{"formula": "Mn₃Pd", "sg": "No. 187", "xc": "PET-OMat-S (machine-learned potential)", "lowest optical phonon at the zone centre (negative if imaginary) [cm⁻¹]": 94.92}
{"formula": "SiSbAsO₇", "sg": "No. 173", "case": "+2.4% equibiaxial strain in (11-20)", "xc": "PBE", "mean electron effective mass [electron masses]": 0.50}
{"formula": "ZnSnSe₂", "sg": "No. 99", "xc": "LDA", "density of states within about 0.4 eV of the Fermi level [states/eV per atom]": 0.284}
{"formula": "In₂AlNP₂", "sg": "No. 156", "xc": "PBE", "volume [Å³ per atom]": 21.1}
{"formula": "TaVN₂", "sg": "No. 25", "case": "under uniaxial strain of -1% in the [100] direction", "xc": "PBE", "remark": "doubtful", "density of states within about 0.2 eV of the Fermi level [states/eV per atom]": 0.100}
{"formula": "Mn3Fe3GaGe", "sg": "P4mm", "case": "+2.25% biaxial strain in the (001) plane, other dimensions held", "xc": "PBE", "net magnetic moment [μB per atom]": 1.55}
{"formula": "TlFeO₃", "sg": "No. 167", "xc": "PBE", "remark": "doubtful", "density [g/cm³]": 9.018}
{"formula": "CuBiSe2", "sg": "Pmmn", "case": "+2.4% biaxial strain in the (010) plane, other dimensions held", "xc": "PBE+D3(BJ)", "density of states within about 0.2 eV of the Fermi level [states/eV per atom]": 0.269, "energy relative to the unstrained cell [meV/atom]": 10.78}
{"formula": "FeNi₂TeO₆", "sg": "No. 146", "case": "+2% equibiaxial strain in (0001)", "xc": "PBE", "remark": "not the ground state; doubtful", "net magnetic moment [μB per atom]": 0.81}
{"formula": "B2 ruthenium monosilicide", "xc": "r2SCAN", "volume [Å³ per atom]": 12.4}
{"formula": "ordered Ta₀.₅Nb₀.₅P", "sg": "No. 44", "xc": "PET-OMAD-S (machine-learned potential)", "formation energy [eV per atom]": -1.06}
{"formula": "CaZnCl₄", "case": "isolated sheet", "xc": "PBEsol", "lowest optical phonon at the zone centre (negative if imaginary) [cm⁻¹]": 69.75}